formula	space group	theory	bulk modulus K [GPa]
NaRhPtSi	Cmcm	DFT (r2SCAN)	114
hexagonal Hf₂N₂Po	P6₃/mmc	DFT (r2SCAN)	136
tetragonal Mg₃Ru₂	P4/mbm	DFT (r2SCAN)	87
monoclinic LiGeSeS	P2₁/c	r2SCAN+D4	26